amorphous In-Ga-Zn oxide (In:Ga:Zn = 1:3:2), O atom (of a hydroxyl; neighbours Ga at 1.91 Å (which has 4 O), Ga at 1.94 Å (5 O); H at 0.997 Å; 1.0 Å from the defect) at interstitial H (charge +1; as a hydroxyl; nearest metals Ga at 2.4 Å, Ga at 2.5 Å, Ga at 2.5 Å, Zn at 2.6 Å and In at 3.1 Å) by DFT (r2SCAN) (remark: such values missed their lab check; a learned potential made the glass; the sign means little, as η is near 1) -> oxygen-17 quadrupolar coupling C_Q -4.76 MHz, asymmetry parameter η of the electric field gradient tensor 0.86
a-Ga-Zn-O (cation ratio Ga:Zn = 1:2), O atom (neighbours Ga at 1.83 Å (which has 4 O), Zn at 1.92 Å (3 O), Zn at 2.03 Å (4 O); 2.67 Å from the defect) at an O vacancy holding one H (charge -1; as H on metal; the missing O was bonded to 1 Ga and 3 Zn; nearest metals Zn at 1.3 Å, Ga at 1.7 Å, Zn at 2.0 Å, Zn at 2.1 Å and Zn at 3.2 Å) by r²SCAN ΔSCF (remark: not checked against measurements; a learned potential made the glass; it may ionize in a larger cell; metals trap two of the electrons, and in HSE06 such forms are almost never as stable as charge +1; without the cell's charged background, about 0.2 eV higher per unit of positive charge) -> O 1s chemical shift in binding energy, referenced to the average of all O sites in the defect-free film -0.90 eV
a-In-Ga-O (cation ratio In:Ga = 1:5), O atom (bonded to 3 Ga; 2.21 Å from the defect) at an O vacancy with two H 3.9 and 4.1 Å away (charge 0; as two H on metals; the missing O was bonded to 3 Ga; the metals nearest to the vacant site are Ga at 2.1 Å, Ga at 2.1 Å, Ga at 2.8 Å, Ga at 2.9 Å and Ga at 2.9 Å) by DFT (r2SCAN) (remark: not checked against measurements; a learned potential made the glass; includes a lasting rearrangement of the glass; with the core hole its sign may differ) -> initial-state chemical shift of the O 1s binding energy from its mean in the defect-free film -0.32 eV, initial-state O 1s core-level binding energy shift relative to the same atom in the defect-free structure -1.03 eV
bare amorphous Al2O3, surface Al atom (bonded to 3 O, and to Ru of the adsorbate; 0.5 Å below the adsorbate-free surface's top heavy atom) beside intact adsorbed RuCp2, coverage 0.90 per nm² by PBEsol ΔSCF on r²SCAN+rVV10 geometries (remark: its lab check passed, but had no case like this; one small patch, and a learned potential made the glass; a bond of the surface opens) -> XPS chemical shift of Al 2p3/2 from the substrate component 0.23 eV
intermediate in the aqueous cleavage of the Si-F bond of Si(OH)3-F by acid hydrolysis with H3O⁺, 1 further explicit water, etchant at 1 mol/L, associative path; at this point: adduct by B3LYP-D4/C-PCM -> distance between the central Si and the leaving F 1.661 angstrom
a-In-Ga-O (cation ratio In:Ga = 3:1), In atom (bonded to 5 O; to 6 O without the defect; 2.45 Å from the defect) at an O vacancy holding two H (charge 0; as two H on metals; the missing O was bonded to 3 In and 1 Ga; nearest metals In at 2.1 Å, Ga at 2.2 Å, In at 2.3 Å, In at 2.4 Å and In at 3.3 Å) by HSE06 on r²SCAN geometries (remark: such values missed their lab check, which had only other elements; a learned potential made the glass) -> ¹¹⁵In C_Q -246 MHz
Ge–O bond cleavage in GeH2(SiH3)-OH (a cluster model of SiGe) by F⁻ in aqueous solution, 3 further explicit waters, etchant at 1 mol/L, associative path by r²SCAN-D4/SMD//B3LYP-D4 (remark: this method missed its lab check; no saddle was found, so a constrained structure stands in for it) -> first transition-state free energy referenced to the reactants at infinite separation (germanium–fluorine bond formation, 25 °C) 63.6 kJ mol⁻¹, free-energy change from the separated reactants to the second transition state (Ge–O bond scission accompanied by hydrogen transfer) at 25 °C 81.2 kJ mol⁻¹
clean Ni(111), ordered monolayer of the carboxylic acid C9H18O2 (R-COOH → RCOO* + ½ H2, R = octyl), 3.85 molecules per nm², 1 per cell by BEEF-vdW on rev-vdW-DF2 geometries (remark: this kind of calculation missed its lab check; such changes were mostly too negative) -> work function shift ΔΦ on coating -1.19 eV
β-Ga2O3 [C2/m], F on O's site next to Li on Ga's site, charge 0, spin 1/2, on the Ga site with 4 O at a mean 1.84 Å and the O site with 3 Ga at a mean 1.91 Å, about C1 symmetry, nucleus: O with 3 Ga at 1.85 to 1.99 Å, 2.54 Å from the atom with the most spin by DD-PBE0 on HSE06 geometries -> a_iso(¹⁷O) -29.1 MHz, uniaxial hyperfine constant b of the oxygen-17 nucleus (A∥ = a + 2b) -19.7 MHz, eQV_zz/h at the ¹⁷O nucleus 3.79 MHz, local spin population from Voronoi analysis 0.110 electrons
bixbyite yttrium oxide, silicon–calcium defect pair (SiY–CaY), charge 0, on the Y site with 6 O at 2.25 to 2.33 Å, atom: Ca with 6 O at 2.26 to 2.78 Å, part of the defect by r²SCAN ΔSCF (remark: such values missed their lab check, which had only other elements) -> Ca 2p binding energy minus that of calcium substituting for yttrium in charge state -1 0.53 eV, initial-state Ca 2p binding-energy shift with respect to the Ca_Y defect with charge -1 0.58 eV, final-state relaxation contribution to the Ca 2p BE shift (reference: Ca on the Y sublattice at charge -1) -0.05 eV
isolated Sn adatom on a 1T-PtSe2 monolayer by HSE06+D3(BJ)//r²SCAN+rVV10 (remark: the same calculation in r2SCAN+rVV10 missed its lab check on metal adatoms) -> adsorption energy relative to the free atom (negative = bound) -1.635 eV
alpha-quartz SiO2 [P3221], Pb on Si's site, charge -1, spin 1/2, about C1 symmetry, nucleus: Si with 4 O at 1.57 to 1.63 Å, 3.39 Å from the atom with the most spin by DD-PBE0 on HSE06 geometries -> local spin population from Voronoi analysis 0.004 electrons